crystal, space group, system, method, remark, result
α-cristobalite SiO2(101) with single silanols (one OH per surface Si) at 4.9 per nm², -, "reaction O-Ni(dmamp)* + H2O → O-Ni(OH)* + Hdmamp (co-reactant's ligand exchange; following O-H* + Ni(dmamp)2 → O-Ni(dmamp)* + Hdmamp; the grafted Ni is bonded to one O and one OH of the surface; dmamp = 1-dimethylamino-2-methyl-2-propoxo), slab model with a 1.63 nm² lateral cell", ωB97M-V//r²SCAN+rVV10, not checked against measurements; the reference surface isn't in its lowest form; the reference surface relaxed to a lower form, E_des of the gaseous product 1.46 eV
Rh(CH2CHCH2)(CO)2 adsorbed on Si-terminated MnP-type RhSi(011) (axes b < a < c) precovered with 12.6 H per nm², -, 1.58 nm² cell, rev-vdW-DF2, "this method missed its lab check on clean surfaces; the layer rearranges into a higher form than its reference, and a lower one may exist", ΔE_ads (negative for stable adsorption) -1.69 eV; change in E_ads with respect to the pristine surface (positive = less strongly bound) 1.14 eV
the aqueous oxidation of the Si-Si bond of Si(OH)3-SiH2OH (a cluster model of silicon) by peracetic acid, -, "3 further explicit waters, etchant at 1 mol/L, multistep oxidation", PBE0-D3(BJ)/SMD//B3LYP-D4, this method missed its lab check; the change with temperature is unreliable; a lower path may exist, per-bond log10 TST rate (rate in s⁻¹) for 1 M etchant at T = 80 °C 0.2
a-HfO2 on a-In2O3, -, "O vacancy with added F (charge +1; 2.3 Å into the amorphous HfO2 from the interface; nearest its centre are F at 0.0 Å, In at 2.2 Å and Hf at 2.3 Å) in a stack", PBEsol on HSE06 geometries, atoms' shifts narrowly missed their lab check; one small model of the interface, "initial-state shift in the 3d binding energy of one indium atom caused by the defect centered 2.2 Å away 0.41 eV; defect-induced Hf 4f XPS binding energy shift in the initial-state approximation, averaged over 2 atoms located 2.3 Å from the center of the defect 0.30 eV; initial-state shift in the 1s binding energy of one oxygen atom caused by the defect centered 2.6 Å away 0.48 eV; defect-induced O 1s XPS binding energy shift in the initial-state approximation, averaged over 3 atoms located 2.7 Å from the center of the defect 0.11 eV; defect-induced O 1s XPS binding energy shift in the initial-state approximation for the one atom of the lower-valued of 2 types located 2.8 Å from the center of the defect 0.07 eV; initial-state contribution to the defect-induced O 1s binding-energy shift ΔEB of an individual atom 2.8 Å from the defect center (algebraically higher of 2 distinct shifts at that distance) 0.22 eV"
single interstitial Sr atom in a-SiBCN:H with 8% H, -, "in the 0 charge state, mean over the most stable site of each cell", HSE06 on r²SCAN geometries, not checked against measurements; the glass is a bond-switching model; the guest binds to a flaw of the glass in some cells; the glass settled further in some cells, solution energy relative to a free strontium atom -4.44 eV
"fluorinated monoclinic HfO2(-111), with 18.3 F per nm²", -, "surface Hf atom (bonded to 3 O and 4 F, and to As of the adsorbate; 2.1 Å below the adsorbate-free surface's top heavy atom) beside intact adsorbed AsH3, coverage 0.76 per nm²", HSE06 ΔSCF on r²SCAN+rVV10 geometries, "its lab check passed, but had no case like this; the surface is metastable, as it has a lower form; its calibration, in a metal, may not carry over; a bond of the surface opens; less sure for a transition metal in a compound", "Hf 4f7/2 binding energy (referenced to the vacuum level of the adsorbate-free surface, calibrated to one measured line) 24.80 eV"
RuSi, Pm-3m, aluminum-for-silicon substitution (Al(Si)), r2SCAN meta-GGA, not checked against measurements, "defect formation energy of dissolved Al, chemical potentials fixed by bulk Al and bulk Si -0.89 eV"
4H-SiC, -, "aluminum-oxygen pair (Al(Si)–O(C)), ground-state configuration in each charge state", r2SCAN meta-GGA, not checked against measurements, "lowest principal elastic dipole moment at charge 0 (positive sign: defect expands the lattice) 1.2 eV; intermediate principal elastic dipole component, charge 0 (sign convention: positive = expansive) 2.1 eV; highest principal component of the elastic dipole tensor, P_max (charge state 0, positive for expansion of the host) 15.2 eV"